At the DFT (r2SCAN) level, low cristobalite (SiO2) (remark: doubtful: it includes the strain energy of another functional's geometry) shows an energy relative to the C2221 structure of -0.63 meV/atom.

At the DFT (PBEsol) level, TaY3O7 (Cmcm, No. 63) shows an energy relative to the C2221 structure of 2.74 meV/atom.

According to MACE-MPA-0+D3(BJ) (machine-learned potential), ice VIII (H2O) (I41/amd) has an energy relative to the C2221 structure of 22.52 meV/atom.

According to DFT (PBE), SnO2 (P6_222, No. 180) has an energy relative to the C2221 structure of 29.93 meV/atom.